Simulation summary

tetragonal Ti-Rh-Al compound TiRh₄Al₅(110) surface (space group P4/mmm, No. 123), 8.3 Å thick by HSE06 -> DOS within ~0.2 eV of E_F 0.337 states/eV per atom
orthorhombic Pt-Zn compound PtZn₃(100) surface (space group Pmmn, No. 59), 6.5 Å thick by r²SCAN -> DOS within ~0.2 eV of E_F 0.347 states/eV per atom
Ti-In compound Ti₄In₃, (0001)-cut slab, film thickness ca. 12 Å, {0001} surface in the underlying hexagonal setting, Mg substitution at the outermost In positions by r²SCAN (remark: doubtful) -> DOS within ~0.2 eV of E_F 0.772 states/eV per atom, spin polarisation of the electronic states near the Fermi level -14.72 %, largest local spin magnetic moment μ_spin 1.605 μB
L12 CoPt₃(111) surface, 4.4 Å thick by optB88-vdW -> DOS within ~0.2 eV of E_F 1.532 states/eV per atom, spin polarisation of the electronic states near the Fermi level -45.42 %, largest local spin magnetic moment μ_spin 2.068 μB
hexagonal zirconium cobalt carbide (ZrCoC) (space group P-62m, No. 189), (10-10) surface, 15.4 Å thick by r²SCAN -> DOS within ~0.2 eV of E_F 0.236 states/eV per atom, spin polarisation of the electronic states near the Fermi level -9.30 %, largest local spin magnetic moment μ_spin 1.587 μB
hexagonal Mg-La-Au-In compound Mg₃La₃AuIn₂(10-10) surface (space group P-62m, No. 189), 19.9 Å thick by PBEsol -> DOS within ~0.2 eV of E_F 1.066 states/eV per atom
hexagonal Ga-Al compound GaAl₅(11-20) surface (space group P-6m2, No. 187), 5.7 Å thick by MS0 -> DOS within ~0.2 eV of E_F 0.342 states/eV per atom
Ta4Rh5In (space group P4/mmm) by HSE12s -> DOS within ~0.2 eV of E_F 0.607 states/eV per atom